Calculated properties

formula, symmetry, method, result, experiment
ClCu6IrO8, Fm-3m, r2SCAN+U, volume per atom 12 A^3/atom, -
Ba2CaSe3, P-3m1, r2SCAN+rVV10, pressure coefficient of the band gap dE_g/dP -45.1 meV/GPa; calculated volume deformation potential of the band gap aV 1.99 eV; calculated V(∂Eg^dir/∂V) 1.95 eV; inverse volume compressibility 44.1 GPa, -
AlHf2Sn3, Amm2, r²SCAN, electric field gradient (EFG) Vzz at aluminum nuclei -1.60 ×10²¹ V/m²; Al quadrupolar asymmetry parameter ηQ 0.09; Al NQCC (absolute value) 5.67 MHz; position of the highest-frequency peak in the aluminum NQR spectrum 1.70 MHz, -
Cl4F3Mn2Rb3, Imm2, r2SCAN+U, hole effective mass along the a axis 5.3 m_0; hole effective mass along the b axis 26 m_0, -
Ba3HfO15Ta4, Pc, HSE, calculated direct gap Eg^dir 4.21 eV; calculated electronic band gap Eg with SOC included 3.84 eV; calculated Eg^dir (with SOC) 4.14 eV, -
CoCrFeO4, P4_1, r2SCAN+U, hole effective mass in the ab plane 7.3 m_0; hole effective mass along [001] 9.2 m_0, -
Fr5NaBr6, C2/m, r2SCAN+rVV10, energy above the hull (EAH) 84 meV atom⁻¹; crystallographic density Dx 4.96 g/cm^3; formation energy with SOC -1.877 eV atom⁻¹, -
Cs2EuSb2Sr, P-4m2, r2SCAN+rVV10, electric field gradient (EFG) Vzz at cesium nuclei -0.57 ×10²¹ V/m²; Cs quadrupolar asymmetry parameter ηQ 0.52; Cs NQCC (absolute value) 0.047 MHz; position of the highest-frequency peak in the cesium NQR spectrum 0.010 MHz; electric field gradient (EFG) Vzz at strontium nuclei 3.32 ×10²¹ V/m²; Sr quadrupolar asymmetry parameter ηQ 0.00, -
CH3Cl3Te, P21/c, r2SCAN+rVV10, electron DOS effective mass 1.4 m_0; electron effective density of states (Nc) at room temperature 4.3e+19 per cm³; energy offset of the second conduction band from the first 0.10 eV; effective mass (holes) 3.2 m_0; hole DOS effective mass 3.6 m_0; effective DOS Nv (T = 300 K) 1.7e+20 per cm³, -
HMgNa3O8P2, P-1, r2SCAN + SOC, r2SCAN+SOC band gap 5.84 eV, -
Ag2ClNO3, Pnma, r²SCAN, electron DOS effective mass 3.3 m_0; electron effective density of states (Nc) at room temperature 1.5e+20 per cm³; energy offset of the second conduction band from the first 0.00 eV; effective mass (holes) 3.0 m_0; hole DOS effective mass 6.3 m_0; effective DOS Nv (T = 300 K) 4e+20 per cm³, -
Ti6CoS2, P-62m, r²SCAN, formation energy from the elements -0.8 eV atom⁻¹, -
F6FeTl3, P2_1/c, r2SCAN+U, mean atoms-in-molecules (AIM) charge on Tl 0.88 e; mean atoms-in-molecules (AIM) charge on Fe 2.12 e; mean atoms-in-molecules (AIM) charge on F -0.79 e, -
AgNi2Zr2, P4/mbm, r²SCAN, shear modulus G 54.4 GPa; Young's modulus 145 GPa; lateral contraction ratio ν 0.33; crystallographic density Dx 8.22 g/cm^3; inverse volume compressibility 143 GPa; A^U 0.13, -
CPtV3, Pm-3m, r²SCAN, electric field gradient (EFG) Vzz at vanadium nuclei -10.0 ×10²¹ V/m²; V quadrupolar asymmetry parameter ηQ 0.04; V NQCC (absolute value) 12.6 MHz; position of the highest-frequency peak in the vanadium NQR spectrum 2.70 MHz; electric field gradient (EFG) Vzz at carbon nuclei 0.03 ×10²¹ V/m², -
Br6CsRb2U, P2_1/c, r2SCAN+U, minimum U–Br interatomic distance 2.92 Å; minimum Rb–Br interatomic distance 3.44 Å; minimum Cs–Br interatomic distance 3.49 Å, -
Na3Np2S6Sc, C2/m, r²SCAN, width of the fully spin-polarized energy window below the VBM 2.11 eV; conduction band edge splitting ΔEc between spin channels 0.34 eV, -
Br4RaRb2, I-42d, r2SCAN+rVV10, rubidium 4p occupation number per atom 6.0; band center ε_4p − E_VBM of occupied Rb states -8.94 eV; bromine 4p occupation number per atom 5.8; band center ε_4p − E_VBM of occupied Br states -0.84 eV, -
CaIn4Ni, Cmcm, r²SCAN, resistivity–mean free path product along the worst axis 22.9 ×10⁻¹⁶ Ω m², -
Be2CuPt3, P4/mmm, r²SCAN, platinum 5d occupation number per atom 9.0; occupied Pt 5d band center relative to the Fermi level -3.89 eV; copper 3d occupation number per atom 9.7; occupied Cu 3d band center relative to the Fermi level -2.37 eV, -
Cs3GaTe4, Imm2, r2SCAN+rVV10, absorptive part ε2 of the interband dielectric function averaged from 800 to 2500 nm 1.3, -
LaMgIrO6, P312, r²SCAN, electronic density of states at the Fermi level N(EF) 0.42 per eV per atom, -
Ba2MoO6Ti, I4/mmm, r2SCAN+U shifted to the HSE06 gap, n(0) 2.49; ion-clamped dielectric constant 6.18; n(589 nm) 2.91; Δn (long-wavelength limit) 0.019; optical anisotropy Δn (589 nm) 0.136; direct absorption edge (α = 1 μm⁻¹) 2.39 eV, -
SrCaMgBi2, Cmc21, r2SCAN+rVV10, elastic constant C44 17.6 GPa; elastic constant C55 28.0 GPa; elastic constant C66 36.1 GPa, -
RbKGeS3, C2/m, r2SCAN+rVV10 shifted to the HSE06 gap, n(0) 1.96; ion-clamped dielectric constant 3.82; n(589 nm) 2.02; Δn (long-wavelength limit) 0.105; optical anisotropy Δn (589 nm) 0.120; Abbe's number 21, -
Fe4NbTi3, P4/mmm, r²SCAN, Fermi-level DOS projected onto Ti 3d orbitals (per eV per Ti atom) 0.39; Fermi-level DOS projected onto Nb 4d orbitals (per eV per Nb atom) 0.83; Fermi-level DOS projected onto Fe 3d orbitals (per eV per Fe atom) 0.61, -
Cu2SO4, Fddd, r2SCAN+rVV10, shear modulus G 24.4 GPa; Young's modulus 65.6 GPa; lateral contraction ratio ν 0.35; crystallographic density Dx 4.36 g/cm^3; inverse volume compressibility 46.6 GPa; A^U 5.6, density 3.605 g/cm³
Ca2PdRhZn, Imm2, r²SCAN, width of the hyperbolic frequency range 0.00 eV; absorptive part ε2 of the interband dielectric function averaged from 800 to 2500 nm 22, -
BaCu2SnSe4, I222, r2SCAN+rVV10 shifted to the HSE06 gap, n(0) 2.63; ion-clamped dielectric constant 6.91; n(589 nm) 2.99; Δn (long-wavelength limit) 0.194; optical anisotropy Δn (589 nm) 0.334; direct absorption edge (α = 1 μm⁻¹) 2.05 eV, -
AgS3Sn2Te, R-3m, r2SCAN+rVV10, calculated bandgap energy 0.1 eV, -
AuSe4Sn5, I4/mmm, r2SCAN+rVV10, Fermi-level DOS projected onto Au 5d orbitals (per eV per Au atom) 0.063; Fermi-level DOS projected onto Sn 5s orbitals (per eV per Sn atom) 0.041; Fermi-level DOS projected onto Sn 5p orbitals (per eV per Sn atom) 0.27; Fermi-level DOS projected onto Se 4p orbitals (per eV per Se atom) 0.077, -
Bi3PuS8Tl3, R-3m, HSE, calculated bandgap energy 1.2 eV, -